orthorhombic YF3 (space group Pnma) / DFT-r2SCAN / F_vib(50 K) 51 meV per atom / F_vib(100 K) 49 meV per atom / F_vib(200 K) 39 meV per atom / F_vib(298 K) 21 meV per atom / F_vib(600 K) -77 meV per atom / F_vib(1000 K) -263 meV per atom
Ba2YBiO6 (space group C2/m) / DFT-r2SCAN / F_vib(50 K) 49 meV per atom / F_vib(100 K) 46 meV per atom / F_vib(200 K) 31 meV per atom / F_vib(298 K) 8 meV per atom / F_vib(600 K) -104 meV per atom / F_vib(1000 K) -310 meV per atom
FeSbO4 (space group Cmmm) / r2SCAN+U / F_vib(50 K) 73 meV per atom / F_vib(100 K) 72 meV per atom / F_vib(200 K) 65 meV per atom / F_vib(298 K) 52 meV per atom / F_vib(600 K) -25 meV per atom / F_vib(1000 K) -181 meV per atom
LaMnO4 (space group P21/c) / r2SCAN+U / F_vib(50 K) 66 meV per atom / F_vib(100 K) 64 meV per atom / F_vib(200 K) 52 meV per atom / F_vib(298 K) 33 meV per atom / F_vib(600 K) -62 meV per atom / F_vib(1000 K) -242 meV per atom
Ga4NiY (space group Cmcm, #63) / DFT-r2SCAN / F_vib(50 K) 27 meV per atom / F_vib(100 K) 23 meV per atom / F_vib(200 K) 2 meV per atom / F_vib(298 K) -29 meV per atom / F_vib(600 K) -171 meV per atom / F_vib(1000 K) -417 meV per atom
Rb3NpO4(OH)2·3H2O (space group C2/c) / DFT-r2SCAN / F_vib(50 K) 150 meV per atom / F_vib(100 K) 147 meV per atom / F_vib(200 K) 135 meV per atom / F_vib(298 K) 116 meV per atom / F_vib(600 K) 30 meV per atom / F_vib(1000 K) -129 meV per atom
Na2BO3H (space group Pnma, #62) / DFT-r2SCAN / F_vib(50 K) 115 meV per atom / F_vib(100 K) 113 meV per atom / F_vib(200 K) 105 meV per atom / F_vib(298 K) 90 meV per atom / F_vib(600 K) 14 meV per atom / F_vib(1000 K) -134 meV per atom
NH4CN7 (space group P2_1, #4) / r2SCAN+rVV10 / F_vib(50 K) 190 meV per atom / F_vib(100 K) 188 meV per atom / F_vib(200 K) 181 meV per atom / F_vib(298 K) 170 meV per atom / F_vib(600 K) 114 meV per atom / F_vib(1000 K) 0.0 meV per atom
CoSb2O4 (space group P42/m) / r2SCAN+U / F_vib(50 K) 58 meV per atom / F_vib(100 K) 55 meV per atom / F_vib(200 K) 42 meV per atom / F_vib(298 K) 21 meV per atom / F_vib(600 K) -80 meV per atom / F_vib(1000 K) -272 meV per atom
gamma-V2CoO6 (space group P-1, #2) / r2SCAN+U / F_vib(50 K) 75 meV per atom / F_vib(100 K) 74 meV per atom / F_vib(200 K) 67 meV per atom / F_vib(298 K) 52 meV per atom / F_vib(600 K) -26 meV per atom / F_vib(1000 K) -185 meV per atom
Ca2B2O5 (space group P2_1/c, #14) / DFT-r2SCAN / F_vib(50 K) 97 meV per atom / F_vib(100 K) 96 meV per atom / F_vib(200 K) 89 meV per atom / F_vib(298 K) 76 meV per atom / F_vib(600 K) 5 meV per atom / F_vib(1000 K) -141 meV per atom
Ba3IrC3N3 (space group P6_3/m, #176) / DFT-r2SCAN / F_vib(50 K) 74 meV per atom / F_vib(100 K) 70 meV per atom / F_vib(200 K) 53 meV per atom / F_vib(298 K) 27 meV per atom / F_vib(600 K) -85 meV per atom / F_vib(1000 K) -288 meV per atom
Ga2BaSiO6 (space group C2/c, #15) / DFT-r2SCAN / F_vib(50 K) 74 meV per atom / F_vib(100 K) 72 meV per atom / F_vib(200 K) 61 meV per atom / F_vib(298 K) 44 meV per atom / F_vib(600 K) -46 meV per atom / F_vib(1000 K) -217 meV per atom
HfCu2TeSeS (space group C2/m, #12) / DFT-r2SCAN / F_vib(50 K) 28 meV per atom / F_vib(100 K) 23 meV per atom / F_vib(200 K) 1 meV per atom / F_vib(298 K) -31 meV per atom / F_vib(600 K) -175 meV per atom / F_vib(1000 K) -424 meV per atom
VCr2AlO6 (space group R3, #146) / r2SCAN+U / F_vib(50 K) 80 meV per atom / F_vib(100 K) 80 meV per atom / F_vib(200 K) 76 meV per atom / F_vib(298 K) 65 meV per atom / F_vib(600 K) 0.0 meV per atom / F_vib(1000 K) -140 meV per atom
CrSiAsO (space group Pmc2_1, #26) / DFT-r2SCAN / F_vib(50 K) 56 meV per atom / F_vib(100 K) 54 meV per atom / F_vib(200 K) 42 meV per atom / F_vib(298 K) 21 meV per atom / F_vib(600 K) -79 meV per atom / F_vib(1000 K) -269 meV per atom